{"compound": "Ga3La4Ni", "space_group": "Pmm2, No. 25", "method": "PBEsol", "mean density of states in a window of roughly ±0.4 eV centred on EF [states/eV per atom]": 1.014}
{"compound": "RhTa2V3", "space_group": "P6_3/mmc, No. 194", "system": "tantalum-site hafnium (Hf_{Ta}), 1 out of 12", "method": "r²SCAN+SOC", "mean density of states in a window of roughly ±0.4 eV centred on EF [states/eV per atom]": 0.895}
{"compound": "Ag2Ca3", "space_group": "P4/mbm, No. 127", "system": "(100)-oriented surface, film thickness 4.0 Å", "method": "vdW-DF-cx", "remark": "doubtful: it includes the strain energy of another functional's geometry", "γ_surf [J/m^2]": 0.81}
{"compound": "Fe4HfTa", "space_group": "F-43m, No. 216", "system": "neutral tantalum-on-iron antisite defect (Ta_{Fe}), relative to the pure elements, supercell of 24 atoms", "method": "r²SCAN", "defect formation energy [eV]": 0.80}
{"compound": "HfMg3Pd4", "space_group": "I4/mmm, No. 139", "system": "neutral palladium-on-magnesium antisite defect (Pd_{Mg}) (next to 4 Hf, 2 Mg and 8 Pd), 32-atom supercell", "method": "PBEsol", "mean density of states in a window of roughly ±0.4 eV centred on EF [states/eV per atom]": 0.545}
{"compound": "CoGeMgRu", "space_group": "F-43m, No. 216", "system": "(110)-oriented surface, film thickness 10.4 Å", "method": "HSE06", "mean density of states in a window of roughly ±0.2 eV centred on EF [states/eV per atom]": 0.394}
{"compound": "scheelite-type LuO4V", "space_group": "I4_1/a, No. 88", "system": "vanadium-site gadolinium (Gd_{V}), 1 out of 4", "method": "r²SCAN", "net spin magnetic moment per cell [μB]": 5, "max. atomic spin moment ms [μB]": 6.763}
{"compound": "CSiTi3", "space_group": "Cmcm, No. 63", "system": "titanium-site manganese (Mn_{Ti}) (14-fold site), 1 out of 18", "method": "LDA", "remark": "doubtful: it includes the strain energy of another functional's geometry", "energy of substitution [eV]": 1.28}